Simulation summary

α-quartz SiO2 (P3221), (0001) surface, 5.5 Å film
functional: RPBE+D3
remark: doubtful: it includes the strain energy of another functional's geometry
surface energy γ: 2.14 J/m2
observed: SiO2 (quartz, P3121): mean surface energy = 0.78 J/m² (powder)

CdHg2Te3 (Imm2), (010) surface, 20.8 Å film
functional: PBEsol
remark: doubtful: the reference from which the result counts may be unsound
surface energy γ: 0.18 J/m2